Relaxed structures from a DFT study of RhF adsorbed on Rh(111) precovered with 11.9 Zn per nm²

They can include metastable forms and reference structures, such as a clean host or a free molecule. Learned potentials proposed many of the starting structures, and made any amorphous part.

A slab (FRh65Zn12), relaxed in rev-vdW-DF2 with the first 32 atoms held:
78
Lattice="10.7803 0 0 -5.3901 9.336 0 0 0 22.5" pbc="T T F"
Rh 0 1.556 6
Rh 2.695 1.556 6
Rh 5.39 1.556 6
Rh 8.085 1.556 6
Rh -1.347 3.89 6
Rh 1.347 3.89 6
Rh 4.043 3.89 6
Rh 6.738 3.89 6
Rh -2.695 6.224 6
Rh 0 6.224 6
Rh 2.695 6.224 6
Rh 5.39 6.224 6
Rh -4.043 8.558 6
Rh -1.348 8.558 6
Rh 1.348 8.558 6
Rh 4.043 8.558 6
Rh 1.347 0.778 8.2
Rh 4.043 0.778 8.2
Rh 6.738 0.778 8.2
Rh 9.433 0.778 8.2
Rh 0 3.112 8.2
Rh 2.695 3.112 8.2
Rh 5.39 3.112 8.2
Rh 8.085 3.112 8.2
Rh -1.347 5.446 8.2
Rh 1.347 5.446 8.2
Rh 4.043 5.446 8.2
Rh 6.738 5.446 8.2
Rh -2.695 7.78 8.2
Rh 0 7.78 8.2
Rh 2.695 7.78 8.2
Rh 5.39 7.78 8.2
Rh -4.042 7.002 10.336
Rh 2.7 -0.001 10.37
Rh 5.389 0.004 10.371
Rh 8.092 0.003 10.382
Rh -1.347 2.335 10.38
Rh 1.35 2.336 10.364
Rh 4.04 2.339 10.383
Rh 6.737 2.333 10.373
Rh -2.695 4.672 10.384
Rh -0.002 4.667 10.375
Rh 2.696 4.669 10.383
Rh 5.391 4.669 10.383
Rh -1.344 7.001 10.371
Rh 1.348 6.998 10.388
Rh 4.038 7 10.386
Rh 5.384 9.332 10.373
Rh 6.732 3.898 12.544
Rh -4.034 8.543 12.532
Rh -0.001 1.558 12.553
Rh 2.688 1.552 12.573
Rh 5.406 1.581 12.59
Rh 8.062 1.578 12.589
Rh -1.386 3.907 12.594
Rh 1.332 3.881 12.559
Rh 4.066 3.906 12.606
Rh -2.736 6.221 12.578
Rh -0.025 6.224 12.594
Rh 2.705 6.218 12.618
Rh 5.43 6.214 12.565
Rh 4.046 8.547 12.602
Rh -1.34 8.568 12.564
Rh 1.348 8.565 12.581
Zn 0.03 0.004 14.687
Zn 5.417 0.061 14.679
Zn 8.073 0.052 14.681
Zn 1.335 2.32 14.704
Zn 4.124 2.372 14.662
Zn 9.344 2.375 14.658
Zn -0.069 4.644 14.686
Zn 2.671 4.599 14.677
Zn -1.45 6.936 14.708
Zn 4.05 6.885 14.721
Zn 1.312 7.006 14.708
Rh -4.023 7.083 14.738
Zn -2.69 9.295 14.727
F 5.283 6.574 16.23

A slab (FRh65Zn12), relaxed in rev-vdW-DF2 with the first 32 atoms held:
78
Lattice="10.7803 0 0 -5.3901 9.336 0 0 0 22.5" pbc="T T F"
Rh 0 1.556 6
Rh 2.695 1.556 6
Rh 5.39 1.556 6
Rh 8.085 1.556 6
Rh -1.347 3.89 6
Rh 1.347 3.89 6
Rh 4.043 3.89 6
Rh 6.738 3.89 6
Rh -2.695 6.224 6
Rh 0 6.224 6
Rh 2.695 6.224 6
Rh 5.39 6.224 6
Rh -4.043 8.558 6
Rh -1.348 8.558 6
Rh 1.348 8.558 6
Rh 4.043 8.558 6
Rh 1.347 0.778 8.2
Rh 4.043 0.778 8.2
Rh 6.738 0.778 8.2
Rh 9.433 0.778 8.2
Rh 0 3.112 8.2
Rh 2.695 3.112 8.2
Rh 5.39 3.112 8.2
Rh 8.085 3.112 8.2
Rh -1.347 5.446 8.2
Rh 1.347 5.446 8.2
Rh 4.043 5.446 8.2
Rh 6.738 5.446 8.2
Rh -2.695 7.78 8.2
Rh 0 7.78 8.2
Rh 2.695 7.78 8.2
Rh 5.39 7.78 8.2
Rh 0.006 0 10.377
Rh 2.69 0.005 10.384
Rh 5.385 0.003 10.377
Rh -1.346 2.338 10.373
Rh 1.351 2.33 10.376
Rh 4.046 2.336 10.389
Rh 6.738 2.336 10.353
Rh -0.001 4.664 10.364
Rh 2.695 4.664 10.362
Rh 5.39 4.668 10.389
Rh 8.081 4.665 10.386
Rh -4.044 7.003 10.38
Rh -1.359 7.004 10.377
Rh 1.345 7 10.365
Rh 4.05 7.001 10.375
Rh 2.702 9.334 10.373
Rh -0.015 1.566 12.576
Rh 2.696 1.572 12.606
Rh 5.403 1.591 12.576
Rh 8.061 1.575 12.564
Rh -1.377 3.909 12.576
Rh 1.333 3.892 12.564
Rh 4.05 3.916 12.591
Rh 6.726 3.888 12.591
Rh -2.736 6.207 12.579
Rh -0.016 6.221 12.569
Rh 2.691 6.227 12.559
Rh 5.418 6.206 12.579
Rh -4.047 8.54 12.596
Rh -1.355 8.567 12.583
Rh 1.346 8.551 12.556
Rh 4.041 8.568 12.581
Zn -1.406 6.987 14.643
Zn 4.082 6.982 14.636
Zn 5.431 0.013 14.687
Zn 8.094 0.038 14.724
Zn 1.306 2.351 14.712
Zn 9.335 2.43 14.707
Zn 4.056 2.475 14.726
Zn -0.077 4.678 14.681
Zn 2.678 4.716 14.663
Zn 1.343 6.998 14.69
Zn -5.371 9.309 14.683
Zn -2.715 9.307 14.689
Rh 6.789 2.224 14.786
F 5.324 2.914 16.174

A slab (FRh65Zn12), relaxed in rev-vdW-DF2 with the first 32 atoms held:
78
Lattice="10.7803 0 0 -5.3901 9.336 0 0 0 22.5" pbc="T T F"
Rh 0 1.556 6
Rh 2.695 1.556 6
Rh 5.39 1.556 6
Rh 8.085 1.556 6
Rh -1.347 3.89 6
Rh 1.347 3.89 6
Rh 4.043 3.89 6
Rh 6.738 3.89 6
Rh -2.695 6.224 6
Rh 0 6.224 6
Rh 2.695 6.224 6
Rh 5.39 6.224 6
Rh -4.043 8.558 6
Rh -1.348 8.558 6
Rh 1.348 8.558 6
Rh 4.043 8.558 6
Rh 1.347 0.778 8.2
Rh 4.043 0.778 8.2
Rh 6.738 0.778 8.2
Rh 9.433 0.778 8.2
Rh 0 3.112 8.2
Rh 2.695 3.112 8.2
Rh 5.39 3.112 8.2
Rh 8.085 3.112 8.2
Rh -1.347 5.446 8.2
Rh 1.347 5.446 8.2
Rh 4.043 5.446 8.2
Rh 6.738 5.446 8.2
Rh -2.695 7.78 8.2
Rh 0 7.78 8.2
Rh 2.695 7.78 8.2
Rh 5.39 7.78 8.2
Rh 6.736 7.002 10.337
Rh 5.384 0.002 10.382
Rh 8.087 0.005 10.368
Rh 10.777 0 10.367
Rh -1.346 2.338 10.383
Rh 1.345 2.336 10.363
Rh 4.04 2.336 10.379
Rh 6.735 2.333 10.374
Rh -2.693 4.669 10.384
Rh 0.001 4.668 10.381
Rh 2.7 4.668 10.377
Rh 5.393 4.672 10.387
Rh -1.345 7 10.385
Rh 1.343 6.997 10.388
Rh 4.038 7.002 10.372
Rh -2.687 9.331 10.376
Rh 6.734 3.898 12.547
Rh -4.061 8.542 12.532
Rh -0.005 1.554 12.571
Rh 2.685 1.555 12.558
Rh 5.403 1.576 12.588
Rh 8.055 1.581 12.589
Rh -1.383 3.908 12.605
Rh 1.352 3.88 12.557
Rh 4.069 3.904 12.597
Rh -2.748 6.217 12.565
Rh -0.017 6.219 12.619
Rh 2.71 6.223 12.592
Rh 5.423 6.219 12.575
Rh -1.359 8.547 12.606
Rh 1.34 8.565 12.58
Rh 4.026 8.568 12.559
Zn 5.405 0.052 14.681
Zn 8.063 0.056 14.677
Zn 1.351 2.319 14.702
Zn 4.128 2.373 14.659
Zn 9.344 2.37 14.661
Zn 0.018 4.595 14.676
Zn 2.757 4.648 14.686
Zn -1.358 6.88 14.723
Zn 4.142 6.939 14.701
Zn 1.387 7.004 14.708
Rh -4.063 7.082 14.743
Zn -2.731 9.334 14.691
Zn 5.381 9.296 14.721
F -2.591 6.539 16.224

A slab (FRh65Zn12), relaxed in rev-vdW-DF2 with the first 32 atoms held:
78
Lattice="10.7803 0 0 -5.3901 9.336 0 0 0 22.5" pbc="T T F"
Rh 0 1.556 6
Rh 2.695 1.556 6
Rh 5.39 1.556 6
Rh 8.085 1.556 6
Rh -1.347 3.89 6
Rh 1.347 3.89 6
Rh 4.043 3.89 6
Rh 6.738 3.89 6
Rh -2.695 6.224 6
Rh 0 6.224 6
Rh 2.695 6.224 6
Rh 5.39 6.224 6
Rh -4.043 8.558 6
Rh -1.348 8.558 6
Rh 1.348 8.558 6
Rh 4.043 8.558 6
Rh 1.347 0.778 8.2
Rh 4.043 0.778 8.2
Rh 6.738 0.778 8.2
Rh 9.433 0.778 8.2
Rh 0 3.112 8.2
Rh 2.695 3.112 8.2
Rh 5.39 3.112 8.2
Rh 8.085 3.112 8.2
Rh -1.347 5.446 8.2
Rh 1.347 5.446 8.2
Rh 4.043 5.446 8.2
Rh 6.738 5.446 8.2
Rh -2.695 7.78 8.2
Rh 0 7.78 8.2
Rh 2.695 7.78 8.2
Rh 5.39 7.78 8.2
Rh -4.043 7.003 10.346
Rh 5.388 0.003 10.373
Rh 8.088 0.004 10.372
Rh -1.345 2.335 10.383
Rh 1.347 2.334 10.368
Rh 4.039 2.335 10.383
Rh 6.736 2.334 10.374
Rh -2.692 4.67 10.386
Rh -0.001 4.664 10.377
Rh 2.698 4.665 10.38
Rh 5.391 4.671 10.387
Rh -1.349 6.999 10.377
Rh 1.346 6.998 10.382
Rh 4.043 6.999 10.378
Rh -2.688 9.334 10.367
Rh 5.384 9.335 10.364
Rh 6.734 3.895 12.543
Rh -0.001 1.546 12.57
Rh 2.686 1.544 12.574
Rh 5.405 1.577 12.592
Rh 8.059 1.578 12.591
Rh -1.383 3.905 12.601
Rh 1.342 3.88 12.569
Rh 4.066 3.903 12.601
Rh -2.745 6.217 12.587
Rh -0.018 6.22 12.593
Rh 2.704 6.219 12.593
Rh 5.43 6.215 12.584
Rh -4.047 8.54 12.55
Rh -1.347 8.562 12.56
Rh 1.343 8.563 12.581
Rh 4.033 8.562 12.557
Zn 8.072 0.047 14.676
Zn 5.409 0.051 14.678
Zn 1.342 2.313 14.704
Zn 4.121 2.37 14.663
Zn 9.35 2.369 14.663
Zn -0.041 4.639 14.686
Zn 2.73 4.642 14.686
Zn -1.415 6.943 14.687
Zn 4.11 6.942 14.683
Zn 1.349 6.999 14.71
Zn -2.707 9.272 14.714
Zn 5.397 9.276 14.71
Rh -4.041 7.045 14.786
F 6.75 6.043 16.452
